- indium-doped ZnSe (F-43m) with a dopant concentration of 6.9×10²⁰ atoms/cm³ (3.12% of the zinc replaced), periodic charge-neutral doping, pristine r2SCAN lattice constants, SOC not included: TASK on r2SCAN geometries (remark: not checked against measurements; its carriers are neither clearly free nor bound) mean energy of the minority-spin In s level in the conduction band (above the valence band edge) 3.42 eV, bottom of the minority-spin In s level in the conduction band (above the valence band edge) 3.28 eV, top of the minority-spin In s level in the conduction band (above the valence band edge) 3.57 eV, filling of the minority-spin In s level in the conduction band 0.0 %, share on In of the minority-spin In s level in the conduction band 40 %